Computed values

compound; space group; case; experiment; functional; remark; result
CaZn3F8; Pm-3m, no. 221; -; -; PBE+D3(BJ); doubtful: it includes the strain energy of another functional's geometry; formation energy per atom -2.59 eV per atom
α-ditantalum carbide; -; (10-10) surface plane, 5.4 Å film; -; DFT-PBE; -; E_surf 3.49 J/m2
L10 NiPt; -; (101) surface plane, 17.4 Å film; -; DFT-PBE; -; net magnetization 0.56 μ_B/atom
Y3Pd4; R-3; neutral Y-on-Pd antisite (site 2 of 3), 28-atom cell; -; DFT-r2SCAN; -; "mean outward displacement of first-shell atoms from the defect site 0.280 Å; largest host-atom relaxation distance 0.428 Å"
PdS2 (palladium disulfide); Pbca, no. 61; -; -; DFT-PBEsol; doubtful; electronic DOS in a window of about ±0.4 eV centered on the Fermi energy 0.200 states/eV per atom
Ge4Si; C2/m; (100) surface, 17.2 Å film, hydrogen-capped; bulk Ge0.8Si0.2 (alloy, Fd-3m): band gap = 0.86 eV (single crystal); HSE06@PBE; -; computed electronic band gap 1.27 eV
Al5P2As3; R3m, no. 160; (11-20) surface plane, 4.0 Å film; -; DFT-PBE; -; E_vac − E_VBM 5.78 eV
HfSe2 (hafnium(IV) selenide); -; neutral vacant Se site in a sheet, under +1% of biaxial strain in its plane, 36-atom cell, Hf-rich; -; DFT-PBE; doubtful: it includes the strain energy of another functional's geometry; formation energy 1.19 eV
SiCO4; C222_1, no. 20; (110) surface plane, 13.5 Å film; -; DFT-HSE06; -; computed electronic band gap 5.08 eV
Al6N3As2P; P31m; -; -; DFT-PBEsol; -; formation energy per atom -0.56 eV per atom
BaSrHf2O6; I-42m, no. 121; (100) surface plane, 11.6 Å film; -; DFT-PBE; doubtful: it includes the strain energy of another functional's geometry; E_surf 1.23 J/m2
WMoAl10; P312, no. 149; neutral vacant Al site (site 4 of 5), 36-atom cell, from the pure elements; -; PET-OMAD-S (machine-learned potential); -; formation energy 1.53 eV
GeSi2N4; I-42d; neutral Si-on-Ge antisite, 28-atom cell, from the pure elements; -; DFT-PBE; -; formation energy -2.27 eV
WNi4; I4/m; (110) surface, 12.0 Å film; -; DFT-PBE; -; electronic DOS in a window of about ±0.2 eV centered on the Fermi energy 0.987 states/eV per atom
zinc-blende SiGe; -; (110) surface plane, 7.9 Å film, hydrogen-capped; -; DFT-PBEsol; -; surface energy referenced to the bulk and molecular H2 0.261 J/m2
CdHgSeTe; R3m; (11-20) surface, 4.5 Å film; -; HSEsol; -; CBM depth below vacuum 3.51 eV